We ran ωB97M-V without VV10//ωB97X-D3(BJ) on gaseous InCl(NMe2) (name: chloro(dimethylamido)indium) (remark: not checked against measurements) and found that its mean static electronic polarizability volume α′ is 14.6 Å³. When gaseous WO2I (name: iododioxotungsten) is calculated with ωB97M-V without VV10//ωB97X-D3(BJ) (remark: not checked against measurements), the mean static electronic polarizability volume α′ is 11.6 Å³. When gaseous BH(NMe2)2 (name: bis(dimethylamino)borane) is calculated with ωB97M-V without VV10//ωB97X-D3(BJ) (remark: not checked against measurements), the mean static electronic polarizability volume α′ is 12.9 Å³. We ran ωB97M-V without VV10//ωB97X-D3(BJ) on gaseous BH(OEt) (name: ethoxohydridoboron) (remark: not checked against measurements) and found that its mean static electronic polarizability volume α′ is 7.47 Å³. We ran ωB97M-V without VV10//ωB97X-D3(BJ) on gaseous Ga(MeCp)Me (name: methyl(methylcyclopentadienyl)gallium) (remark: not checked against measurements) and found that its mean static electronic polarizability volume α′ is 17.5 Å³. When gaseous Zn(CH2Ph)Cl (name: (benzyl)chlorozinc) is calculated with ωB97M-V without VV10//ωB97X-D3(BJ) (remark: not checked against measurements), the mean static electronic polarizability volume α′ is 18.2 Å³. When gaseous SF5 (name: sulfur pentafluoride) is calculated with ωB97M-V without VV10//ωB97X-D3(BJ) (remark: not checked against measurements), the mean static electronic polarizability volume α′ is 4.64 Å³. We ran ωB97M-V without VV10//ωB97X-D3(BJ) on gaseous Hf(MeCp)Me (name: methyl(methylcyclopentadienyl)hafnium) (remark: not checked against measurements; spin-contaminated) and found that its mean static electronic polarizability volume α′ is 20.6 Å³. We ran ωB97M-V without VV10//ωB97X-D3(BJ) on gaseous InH3(C2H4) (name: (ethylene)trihydridoindium) (remark: not checked against measurements) and found that its mean static electronic polarizability volume α′ is 10.3 Å³.